Calculated properties

Task: estimate the r²SCAN+U+rVV10 result for monoclinic chromium(V) fluoride in C2/c, #15.
Answer: spin splitting between the valence band edges 1.15 eV and spin splitting between the conduction band edges 0.85 eV

Q: What does r2SCAN meta-GGA give for monoclinic Y5ScP6 in C2/m, #12?
A: The stiffness coefficient c46 is 16.9 GPa.

Task: estimate the r2SCAN meta-GGA result for tetragonal Y2Pt4GaSn3 in P-4m2, #115.
Answer: DOS at the Fermi level 0.47 per eV per atom

Task: estimate the r2SCAN meta-GGA result for LaY2Mg3 in P4/mmm.
Answer: bare intraband plasma frequency ħω_p 2.79 eV, lowest plasmon frequency 11.08 eV, plasmonic quality factor −ε1/ε2 at 633 nm 0.25, solar absorptivity of the opaque material 41 %, luminous transmittance T_lum for a 10 nm thin film 28 % and hyperbolic spectral bandwidth Δ(ħω) 0.00 eV

Q: What does r²SCAN shifted to the HSE06 gap give for RbAc2NpO6(O2) in P2/m?
A: The computed E_onset − Eg is 0.78 eV, the lowest photon energy with direct absorption coefficient α_dir ≥ 10 μm⁻¹ is 3.31 eV, the direct absorption coefficient at 589 nm is 0.00 per μm and the theoretical maximum power conversion efficiency of a 0.5 μm thick solar cell from direct absorption is 4.0 %.

Task: estimate the r²SCAN+U result for BiCrO4 in Cmmm.
Answer: highest spin moment in any atom-centred sphere 2.41 μB

Q: What does r2SCAN meta-GGA give for Ta2Nb2Pd in I4/mmm?
A: The reflectivity (450 nm) is 53 %, the reflectivity (550 nm) is 64 %, the reflectivity (633 nm) is 65 % and the reflectivity (650 nm) is 65 %.

Task: estimate the r2SCAN meta-GGA result for anatase hafnium(IV) oxide in I4_1/amd, #141.
Answer: mean net atomic charge of Hf from Bader analysis 2.73 e and mean net atomic charge of O from Bader analysis -1.37 e